{"compound": "CsAgH2", "space_group": "R-3c, no. 167", "method": "r²SCAN", "crystal density [g/cm3]": 4.25, "E_hull (compound itself excluded from the hull) [meV atom⁻¹]": 39, "E_coh per atom [eV per atom]": 2.16}